polar Pca2₁ Hf₀.₅Zr₀.₅O₂ containing Mg on 3.12% of cation sites together with compensating O-site vacancies on 1.56% of O sites, (111) film, ε_xx = ε_yy = +2%, single SQS cell (Zr₁₆Hf₁₅MgO₆₃) / DFT-r2SCAN (remark: not checked against measurements) / lattice parameter a: 5.311 Å / lattice constant b: 5.095 Å / lattice parameter c: 5.117 Å
diffusion of the pair of substitutional Ge and a vacancy on Si sites along the Σ5 (210)[001] symmetric tilt grain boundary in diamond-cubic Si, charge state of the defect: 0 / DFT-r2SCAN (remark: not checked against measurements) / migration barrier along [001]: 2.14 eV / migration barrier along [12̄0]: 2.18 eV / migration barrier along the easiest direction, referenced to bulk: 1.63 eV / migration barrier in the easiest direction minus the bulk's, plus the segregation energy: -0.24 eV
amorphous indium-gallium oxide (1:2 In:Ga), Ga atom (neighbours O at 1.89, 1.91, 2.04, 2.05 and 2.09 Å; nearest metal Ga at 3.02 Å; 3.66 Å from the defect) at interstitial H (charge +1; as a hydroxyl; nearest metals Ga at 2.4 Å, In at 2.5 Å, Ga at 2.6 Å, In at 2.7 Å and Ga at 2.8 Å) / HSE06 on r2SCAN geometries (remark: such values missed their lab check; a learned potential made the glass) / nuclear quadrupole coupling constant C_Q of ⁷¹Ga: 26.9 MHz / EFG asymmetry parameter η: 0.25
amorphous indium-zinc oxide (1:1 In:Zn), O atom (bonded to 3 In and 1 Zn at 1.95 to 2.28 Å), defect-free quenched configuration #1 / DFT-r2SCAN (remark: such values missed their lab check; a learned potential made the glass) / oxygen-17 quadrupolar coupling C_Q: 2.07 MHz / EFG asymmetry parameter η: 0.48
electron-impact ion-pair formation from gas-phase Sn(O₂CH) giving Sn⁺ + O₂CH⁻ / PBE0-D3(BJ)//ωB97X-D3(BJ) (remark: not checked against measurements) / 0 K thermochemical limit for the reaction: 7.80 eV
zinc-blende GaAs, defect pair of a Ga vacancy defect and O substituting for As, ground-state structure at each charge state q / DFT-r2SCAN / lowest eigenvalue of the elastic dipole tensor in charge state 0 (positive for lattice expansion): -18.5 eV / intermediate principal elastic dipole component, charge 0 (sign convention: positive = expansive): -18.5 eV / P_1 in the 0 charge state (elastic dipole principal values ordered P_1 ≥ P_2 ≥ P_3, positive for dilatation of the crystal): -2.3 eV
gaseous CoCl(OH), name: chloro(hydroxo)cobalt / ωB97M-V//ωB97X-D3(BJ) / contribution of cobalt 3d atomic orbitals to the molecular orbital that loses an electron on vertical ionization: 71 % / contribution of cobalt 4s atomic orbitals to the molecular orbital that loses an electron on vertical ionization: 20 % / contribution of chlorine 3p atomic orbitals to the molecular orbital that loses an electron on vertical ionization: 6 % / RMS radius of the vertically ionized orbital: 1.1 Å
thermal ALD of RuAl on Al-terminated RuAl(100) from Ru(C6H6)(chd), then Al(CH3CH(CH2)CH3)3, doses: 10 Pa for 2 s then 100 Pa for 10 s, with 5 s purges, chd: 1,3-cyclohexadiene / a mean-field microkinetic model on rev-vdW-DF2 (worse than guessing on published processes) (remark: this model missed its lab check; growth from the precursor alone may be false; the model has no sink for the precursor's carbon, so any that stays limits growth; the cycles deposit an excess of the co-reactant's metal, off the film's composition; the co-reactant alone keeps depositing its own metal) / net Al growth per cycle at 300 °C: 510000 atoms/nm² / net Ru growth per cycle at 300 °C: 0.22 atoms/nm² / net Al growth per cycle at 400 °C: 6.8e+06 atoms/nm² / net Ru growth per cycle at 400 °C: 0.69 atoms/nm²
F⁻-mediated splitting of SiH₂(OH)-GeH₃ (SiGe model cluster) at its Si–Ge bond under aqueous conditions, 3 additional explicit H₂O, etchant at 1 mol L⁻¹, associative reaction path / PBE0-D3(BJ)/SMD//B3LYP-D4 (remark: this method missed its lab check; no saddle was found, so a constrained structure stands in for it) / relative Gibbs energy of TS1 (Si-F formation, 25 °C, separated reactants taken as zero): 47.6 kJ/mol
periodic stack of TiO₂ and ZrO₂ (100) layers sharing one rutile lattice, 1 cation planes alternating with 3, P2 cell under zero external stress / r2SCAN+rVV10 (remark: not checked against measurements) / O contribution to the valence band maximum: 1 / Ti character of the CBM: 0.75 / Zr character of the CBM: 0.16 / O character of the CBM: 0.10
gadolinium-doped ZrO₂, monoclinic P21/c polymorph, 6.25% cation-site substitution, 1.56% of O sites vacant as compensation, in-plane lattice fixed to the polar phase's (111) plane at +1% biaxial strain, most stable orientation of this phase, one Zr₃₀Gd₂O₆₃ special quasirandom structure / r2SCAN+rVV10 / calculated density: 6.195 g/cm3 / effective IR-active phonon frequency: 335 cm-1
3R-MoS₂, P substituting for Mo, optimal growth conditions for doping, P at -0.33 eV and Mo at -2.66 eV on a chemical-potential scale where the pure elements are 0 / r2SCAN+rVV10 with HSE06 band edges (remark: an unsure finite-size correction; not checked against measurements) / defect formation energy at the valence band maximum (q = -3): 6.81 eV